Formula & Symmetry & Method & Magnetisation with spins free to turn [T] & Lead of the lowest order, collinear or not, over parallel spins [meV per magnetic atom] \\
\hline
Ba3Fe3O6(AsO4) & P2_13 & r2SCAN+U & 0.00 & 201 \\